DFT results

diamond cubic elemental silicon, aluminum-vacancy complex (VSi–AlSi), charge -2, spin 1/2, about C2h symmetry, nucleus: Si with 3 Si at 2.35 to 2.41 Å and 1 Al at 2.74 Å, with the most spin, mean of 4 alike
functional: r²SCAN on HSE06 geometries
remark: the isotropic part lacks core polarization
A<sub>iso</sub>(²⁹Si): -154 MHz
A<sub>dip</sub>(²⁹Si) (A∥ = A<sub>iso</sub> + 2A_dip): -15.0 MHz